Task: estimate the ωB97M-V/SMD//B3LYP-D4 result for the first intermediate in the aqueous cleavage of the B-O bond of BF2-OSi(OH)3 (a cluster model of borosilicate glass) by HF with H3O⁺ (3 further explicit waters, etchant at 1 mol/L, its parts already together, associative path; at this point: adduct).
Answer: Wiberg index of the scissile B–O bond to the leaving group 0.80, q_IAO(central B) 1.07 e and net atomic charge of the leaving O from IAO population analysis -0.92 e